Simulation summary

- Ti₃In₂ in R3̄m, no. 166: DFT-LDA magnetic moment per atom 0.19 Bohr magnetons per atom
- VPd₂Pt in P4/mmm, no. 123, (100) plane strained biaxially by -2.4%: DFT-LDA magnetic moment per atom 0.29 Bohr magnetons per atom